Simulation summary

crystal  symmetry  case  theory  remark  ΔEf [eV]
TiSSe  P3m1  neutral Se self-interstitial (Se_i), 27-site supercell, all Δμ = 0 relative to the elemental phases  PBE+D3(BJ)  -  2.48
Ba2TiO4 (dibarium titanate)  I4/mmm  neutral interstitial H (H_i), 35-site supercell, all Δμ = 0 relative to the elemental phases  GGA-PBE  -  2.39
Zr2VN3  P-3m1  neutral Zr-on-vanadium antisite defect (Zr_V), 24-site supercell, all Δμ = 0 relative to the elemental phases  PET-OMat-S (machine-learned potential)  -  -1.31
ordered Sn0.375Si0.625  P-43m  neutral Si monovacancy (VSi) (next to 1 Si and 3 Sn), tin-rich, 32 atoms/cell  GGA-PBE  -  2.07
MnB2 (manganese diboride)  P6/mmm  neutral B monovacancy (VB), boron-rich, 24 atoms/cell  PET-OMat-S (machine-learned potential)  -  0.40
Ba2SrTi3O9  Pm  neutral Ti-on-Ba antisite defect (TiBa) (site 2 of 2), 30-site supercell, all Δμ = 0 relative to the elemental phases  GGA-PBEsol  doubtful  2.99
Sr4MgZnN4  Cmmm  neutral Sr monovacancy (VSr) (site 2 of 2), 30-site supercell, all Δμ = 0 relative to the elemental phases  r²SCAN  -  5.27
B1 columbium carbide  -  neutral C monovacancy (VC), carbon-rich, 54 atoms/cell  GGA-PBEsol  doubtful  0.06
Cd3Se2Te  Cmc21  neutral Se-on-Cd antisite defect (SeCd) (next to 3 Se and 1 Te), 36-site supercell, all Δμ = 0 relative to the elemental phases  PET-OMAD-S (machine-learned potential)  -  2.39
ZrTi3O8  Cm  neutral Li interstitial, 36-atom cell, from the pure elements  r²SCAN+rVV10  doubtful: it includes the strain energy of another functional's geometry  -1.65
Sc2Ta2GaAs  F222  neutral Sc-on-Ga antisite defect (ScGa), 36-site supercell, all Δμ = 0 relative to the elemental phases  SevenNet-l3i5 (machine-learned potential)  -  2.35
Sr3GaP3  Cmce  neutral Sr monovacancy (VSr) (8-fold site), 28-site supercell, all Δμ = 0 relative to the elemental phases  PBE+D3(BJ)  doubtful: it includes the strain energy of another functional's geometry  4.65